Calculated properties

r²SCAN+rVV10 predicts that wurtzite Zn0.67Mg0.33O with Ca on 4.17% of the cation sites (stress-free, one quasi-random Zn30Mg16Ca2O48 cell, uniform polarization reversal through the layered hexagonal structure) has a transition-state volume per cation of 22.90 Å^3, a c/a ratio at the transition state of 1.330 and a calculated E_g (at the transition state) of 2.16 eV.

r²SCAN+rVV10 predicts that ZrO2 (polar orthorhombic, No. 29) doped with Ca and Nb on 3.12% and 6.25% of the cation sites respectively (stress-free, one quasi-random Zr29Nb2CaO64 cell, uniform polarization reversal with the polar and spacer layers swapping roles) (remark: the band's highest image may be no saddle; another path to the same state is lower) has a transition-state volume per cation of 36.88 Å^3 and a calculated E_g (at the transition state) of 4.09 eV.

r²SCAN+rVV10 predicts that HfO2 in the orthorhombic Pbcn structure with 6.25% Sr and 6.25% Mo substitution on the cation sublattice (stress-free, one quasi-random Hf28Sr2Mo2O64 cell) has a cell volume per cation of 36.07 Å^3.

r²SCAN+rVV10 predicts that the polar Pca2₁ phase of HfO2 with 6.25 cat.% Sr and compensating vacancies on 3.12% of O sites ((111) film at -2% biaxial strain, one quasi-random Hf30Sr2O62 cell, uniform polarization reversal with the polar and spacer layers swapping roles) has a transition-state volume per cation of 33.23 Å^3 and a calculated E_g (at the transition state) of 4.26 eV.

r²SCAN+rVV10 gives w-AlN with 16.7% Y on the cation sublattice, ordered as complete columns parallel to c (stress-free, Al40Y8N48 cell, lowest unconstrained path found for polarization reversal in 48 formula units) a transition-state volume per cation of 23.13 Å^3, a c/a ratio at the transition state of 1.572 and a calculated E_g (at the transition state) of 3.19 eV.

r²SCAN+rVV10 predicts that HfO2 (polar orthorhombic, No. 29) doped with Si and Ti on 6.25% and 6.25% of the cation sites respectively (stress-free, one quasi-random Hf28Si2Ti2O64 cell, uniform polarization reversal with oxygen crossing the cation planes, through Pbcm) (remark: the polar phase is strongly distorted) has a transition-state volume per cation of 32.18 Å^3 and a calculated E_g (at the transition state) of 3.56 eV.

r²SCAN+rVV10 predicts that polar orthorhombic (Pca21) ZrO2 with Tm on 6.25% of the cation sites and compensating vacancies on 1.56% of the O sites (stress-free, one quasi-random Zr30Tm2O63 cell, uniform polarization reversal with the polar and spacer layers swapping roles) (remark: 4f levels left out) has a transition-state volume per cation of 34.20 Å^3 and a calculated E_g (at the transition state) of 4.06 eV.

r²SCAN+rVV10 gives HfO2 (polar orthorhombic, No. 29) doped with Mg and W on 3.12% and 3.12% of the cation sites respectively (stress-free, one quasi-random Hf30MgWO64 cell, uniform polarization reversal with the polar and spacer layers swapping roles) a transition-state volume per cation of 35.07 Å^3 and a calculated E_g (at the transition state) of 3.30 eV.